First-principles data

gas-phase dissociation Pd(OH)(hfac)⁻ → Pd(OH)⁻ + hfac, hfac: hexafluoroacetylacetonato by ωB97M-V//ωB97X-D3(BJ) (remark: not checked against measurements) => dissociation energy at 0 K 4.55 eV
gas-phase dissociation Bi(NMe2)⁺ → Bi + NMe2⁺ (rearranged) by ωB97M-V//ωB97X-D3(BJ) (remark: not checked against measurements) => dissociation energy at 0 K 0.43 eV
gas-phase dissociation Mg(OH)(dmap)⁻ → Mg(OH)⁻ + dmap, dmap: 1-dimethylamino-2-propoxo by ωB97M-V//ωB97X-D3(BJ) (remark: not checked against measurements; the ion is at best metastable; a dipole-bound anion wouldn't show in this basis) => dissociation energy at 0 K 3.48 eV
gas-phase dissociation ScCl3(PMe3)⁺ → ScCl2(PMe3) + Cl⁺ by ωB97M-V//ωB97X-D3(BJ) (remark: not checked against measurements) => dissociation energy at 0 K 9.44 eV
dissociation of GaCl2(NiPr2)⁻ into GaCl(NiPr2) and Cl⁻ in the gas phase by ωB97M-V//ωB97X-D3(BJ) (remark: not checked against measurements) => dissociation energy at 0 K 1.93 eV
the gas-phase dissociation CrO2(OH)(OiPr)⁺ → CrO2(OH) + OiPr⁺ (rearranged) by ωB97M-V//ωB97X-D3(BJ) (remark: not checked against measurements; the double hybrid and the other functionals disagree; the ion is at best metastable) => dissociation energy at 0 K -1.45 eV
the gas-phase dissociation CoCp(CO)(py)⁺ → CoCp(py)⁺ + CO, py: pyridine by ωB97M-V//ωB97X-D3(BJ) (remark: not checked against measurements) => dissociation energy at 0 K 0.95 eV
gas-phase dissociation AlCl2(SMe)⁺ → AlCl2 + SMe⁺ (rearranged) by ωB97M-V//ωB97X-D3(BJ) (remark: not checked against measurements) => dissociation energy at 0 K 2.37 eV
gas-phase dissociation Co(CO)2(NO)(SMe2)⁻ (in loosely held pieces) → Co(CO)2(SMe2)⁻ + NO by ωB97M-V//ωB97X-D3(BJ) (remark: not checked against measurements; the double hybrid and the other functionals disagree; spin-contaminated) => dissociation energy at 0 K 1.91 eV
gas-phase dissociation Mg(EtCp)F⁻ → Mg(EtCp) + F⁻ by ωB97M-V//ωB97X-D3(BJ) (remark: not checked against measurements) => dissociation energy at 0 K 2.91 eV